Calculated properties

[LDA] CsKNaP [P-3m1]: atomic volume = 31.2 Å^3/atom
[r2SCAN+D4+SOC] Rb2SrCdSb2 [No. 115]: atomic volume = 38.7 Å^3/atom